The reaction Mo(NMe2)4 → Mo(NMe2)3* + NMe2* (with further changes of bonds; Mo(NMe2)4 = tetrakis(dimethylamido)molybdenum) on wurtzite CoO(0001) with 5.7 bridging OH per nm² (a model of cobalt's native oxide) (1.40 nm² cell) was studied in r²SCAN+rVV10, where its Mo-O distance at the transition state (a bond that the reaction forms) equals 2.09 Å, its N-Co distance at the transition state (a bond that the reaction forms) equals 2.05 Å, its Mo-N distance at the transition state (a bond that the reaction breaks) equals 2.99 Å and its lower bound on the transition state's imaginary frequency equals 87 cm-1.

The reaction Mo(CO)6 → Mo(CO)5* + CO on hydroxylated m-ZrO₂(1̄11) with 4.5 bridging OH/nm² (surface cell area 1.33 nm²) was studied in r²SCAN+rVV10, where its Mo-O distance at the transition state (a bond that the reaction forms) equals 2.84 Å, its Mo-C distance at the transition state (a bond that the reaction breaks) equals 2.60 Å, its lower bound on the transition state's imaginary frequency equals 149 cm-1 and its zero-point correction to the transition-state energy (relative to the separated reactants) equals -0.01 eV.